First-principles data

Within DFT-HSE06, a defect pair of N substituting for O and Si substituting for Hf in monoclinic HfO2 [P21/c] (charge 0, spin 1/2, on the O site with 4 Hf at a mean 2.20 Å, about C1 symmetry, nucleus: Hf with 6 O at 2.01 to 2.30 Å and 1 N at 2.38 Å, 2.38 Å from the atom with the most spin) (remark: this charge is never the stable one; the isotropic part lacks core polarization) is found to have a ¹⁷⁷Hf HFC principal value A_ii (lowest in magnitude) of -1.86 MHz, a principal component of A(¹⁷⁷Hf) with the second-largest magnitude of -4.59 MHz and a principal component of A(¹⁷⁷Hf) with the largest absolute value of -5.26 MHz.

Within DFT-HSE06, a vacancy of O in HfSiO4 [I41/amd] (charge -1, spin 1/2, about Cs symmetry, nucleus: Hf with 7 O at 2.11 to 2.26 Å, 3.36 Å from the atom with the most spin) (remark: hardly checked against measurements for such a metal; this charge is never the stable one; the orbital term is left out, and may be large; the isotropic part lacks core polarization) is found to have a ¹⁷⁷Hf HFC principal value A_ii (lowest in magnitude) of 57.0 MHz, a principal component of A(¹⁷⁷Hf) with the second-largest magnitude of 65.8 MHz and a principal component of A(¹⁷⁷Hf) with the largest absolute value of 87.1 MHz.